Simulation summary

We ran HSE06 hybrid DFT on ZnN6 (zinc nitride) (space group C2) (uniaxial strain ∥ [100]: +3%) and found that its calculated E_gap is 4.90 eV.